Within PBE+D3(BJ), orthorhombic zirconium pentatelluride (ZrTe<sub>5</sub>) (Cmcm) is found to have a bulk modulus of 27 GPa. orthorhombic ordered Ga<sub>0.5</sub>Al<sub>0.5</sub>As (Pmn2<sub>1</sub>) was studied in PBE, where its hole mass (harmonic mean over directions) equals 0.138 m_e.